Calculated properties

The etch step (*O)SiF(CH3)2 + HF(g) + NH3(g) → *OH + NH3(g) + SiF2(CH3)2(g) (HF breaking the last Si-O back bond, with NH3 as the proton's relay) on hydroxylated α-cristobalite SiO₂(101) (4.9 OH/nm², single silanols) (1.63 nm² cell) was studied in r2SCAN+rVV10, where its vacuum-aligned HOMO level of the starting slab equals -7.69 eV, its vacuum-aligned LUMO level of the starting slab equals -1.24 eV, its vacuum-aligned highest occupied level of the product slab, free of gaseous products equals -8.33 eV and its bottom of the slab's unoccupied states relative to vacuum at the end of the step, with any evolved gas removed equals -1.61 eV.